Computed values

compound  case  functional  remark  q_max (most positive stable charge) [e]
hexagonal GaN  defect pair of a vacancy on the nitrogen sublattice and hydrogen in an interstitial position (V(N)–H(i))  DFT-HSE06  the atom fills the vacancy; shallow levels aren't counted  2
monoclinic HfO2  defect pair of barium on the hafnium site and a vacancy on the oxygen sublattice (BaHf–VO)  DFT-HSE06  the host may rearrange around Ba_Hf–v_O(+2); a lower state of Ba_Hf–v_O(+2) may be missing; shallow levels aren't counted  2